First-principles data

r2SCAN ΔSCF gives a W atom (bonded to 1 H at 1.76 Å and 10 W at 2.62 to 3.21 Å; bonded to the added H; in the electrode's outer plane) at H on O's site (1.5 Å into the amorphous Al2O3 from the electrode's outer plane) in a stack of W(110)/a-Al$_2$O$_3$/W(110) MIM structure with 6.2 added oxygen atoms per nm² (remark: atoms' shifts narrowly missed their lab check; one small model of the interface; the stack has a lower, rebuilt form; includes a wider rearrangement of the stack; atoms move off their sites) a W 4f chemical shift relative to the same atom in the absence of the defect of -0.51 eV.